* oxidative attack of aqueous H2O2, together with HCl, on the Ge–Si bond of the SiGe model cluster Ge(OH)3-SiH3, 3 additional explicit water molecules, 1 M preassociated etchant, stepwise oxidation: PBE0-D3(BJ)/SMD//B3LYP-D4 (remark: this method missed its lab check) Gibbs free energy of the reactant complex relative to the separated reactants at 25 °C 5.2 kJ mol⁻¹, Gibbs energy of the first intermediate relative to the separated reactants (with the bond broken and nothing in its place, 25 °C) -15.7 kJ/mol, ΔG‡ of TS2 measured from the separated reactants at 25 °C (Si–O formation with 2 H transfers) 24.8 kJ mol⁻¹, ΔG of IM2 relative to isolated reactants at 25 °C (bond broken, vacated site empty) 8.3 kJ mol⁻¹, I3 Gibbs energy relative to the reactant asymptote, bond broken with nothing substituted in its place, 25 °C -18.0 kJ mol⁻¹, Gibbs energy of the fourth transition state relative to the separated reactants (Ge-O forms, O-O breaks and 2 H transfers, 25 °C) 36.4 kJ/mol
* SiF3-N(SiH3)2 + HF reaction in water (Si–N bond breaking, silicon nitride cluster model), no further explicit waters, etchant at 1 mol/L, associative path: r2SCAN-D4/SMD//B3LYP-D4 (remark: this method missed its lab check) Gibbs free energy of the reactant complex relative to the separated reactants at 25 °C 22.6 kJ mol⁻¹, Gibbs energy of activation for TS1 measured from the separated reactants (Si-F formation and H transfer, 25 °C) 85.1 kJ mol⁻¹, Gibbs free energy change for forming the intermediate adduct from the separated reactants at 25 °C -28.3 kJ mol⁻¹, G_rel(TS2) at 25 °C (Si–N bond rupture, isolated reactants = 0) -23.4 kJ mol⁻¹, relative free energy of the product complex (PC) at 25 °C, with the sum of the isolated reactants set to zero -27.4 kJ mol⁻¹